Computed values

| crystal | symmetry | case | theory | result |
|---|---|---|---|---|
| At1 Cd2 P1 | I4̄2d, no. 122 | - | DFT-PBEsol | lowest optical phonon frequency at Γ (imaginary shown as negative) 28.28 1/cm |
| ordered Na₀.₅K₀.₅H | R3m, no. 160 | - | DFT-r2SCAN | lowest optical phonon frequency at Γ (imaginary shown as negative) 68.26 1/cm; average high-frequency dielectric constant 2.761; long-wavelength index of refraction (isotropic average) 1.661; birefringence Δn (ne − no) -0.011 |
| As2 Ga3 Sb1 | Cmc2₁, no. 36 | - | DFT-PBEsol | lowest optical phonon frequency at Γ (imaginary shown as negative) 39.14 1/cm; Tr(κL)/3 at 300 K 15.69 W/(m K); Tr(κL)/3 at 300 K with zero isotopic mass variance 15.91 W/(m K) |
| α-rubidium azide | I4/mcm, no. 140 | - | DFT-PBEsol | lowest optical phonon frequency at Γ (imaginary shown as negative) 69.54 1/cm; average high-frequency dielectric constant 2.598; long-wavelength index of refraction (isotropic average) 1.612; birefringence Δn (ne − no) -0.212 |
| Hg5Se2Te3 | R3m | - | DFT-r2SCAN | lowest optical phonon frequency at Γ (imaginary shown as negative) 15.37 1/cm |
| ordered In₀.₅Ga₀.₂₅Al₀.₂₅As | R3m, no. 160 | - | DFT-PBEsol | lowest optical phonon frequency at Γ (imaginary shown as negative) 36.92 1/cm |
| ordered Hg₀.₅Zn₀.₅S₀.₂₅Te₀.₅Se₀.₂₅ | Pm, no. 6 | - | DFT-PBEsol | lowest optical phonon frequency at Γ (imaginary shown as negative) 18.55 1/cm |
| ordered CaCuSi₀.₅Ge₀.₅ | P6̄m2, no. 187 | on the lattice of Ca2Zn2SiGe | DFT-PBEsol | lowest optical phonon frequency at Γ (imaginary shown as negative) 82.99 1/cm |
| Au2 Cu1 Fr1 Se2 | C2/m, no. 12 | - | DFT-PBEsol | lowest optical phonon frequency at Γ (imaginary shown as negative) 34.23 1/cm; average high-frequency dielectric constant 6.421; long-wavelength index of refraction (isotropic average) 2.534 |
| Ga1 Mg3 O1 | Pm3̄m, no. 221 | - | DFT-r2SCAN | lowest optical phonon frequency at Γ (imaginary shown as negative) 165.1 1/cm; electron-phonon mass enhancement parameter λ 0.368; conduction-electron mean free path at 300 K 12.14 nm |
| Ba2 Cd2 O2 Se1 Te1 | P3m1, no. 156 | - | DFT-PBEsol | lowest optical phonon frequency at Γ (imaginary shown as negative) 38.14 1/cm |
| L12 Ni₃Fe | - | +2.4% biaxial strain in the (001) plane, other dimensions held | DFT-r2SCAN | lowest optical phonon frequency at Γ (imaginary shown as negative) 188.5 1/cm |
| Mo1 Nb1 S2 Se2 | P6̄m2, no. 187 | - | rVV10 | lowest optical phonon frequency at Γ (imaginary shown as negative) 22.90 1/cm |
| Ga2Al2AsSb3 | P3m1 | +1% biaxial strain in the (11-20) plane | DFT-PBEsol | lowest optical phonon frequency at Γ (imaginary shown as negative) 38.48 1/cm |
| Cd2 Fe3 Si1 | R3̄m, no. 166 | +2.4% biaxial strain in the (0001) plane | HSE12s | lowest optical phonon frequency at Γ (imaginary shown as negative) 91.14 1/cm |
| Cu1 Pd2 Pt1 | Cmmm, no. 65 | - | DFT-HSE06 | lowest optical phonon frequency at Γ (imaginary shown as negative) 89.14 1/cm |